- Ta3WCo2 (space group Fmm2), +0.75% biaxial strain in the (001) plane: EAM (force field) minimum optical phonon frequency ω$_{min}$ at the Γ point (imaginary modes negative) 79.80 1/cm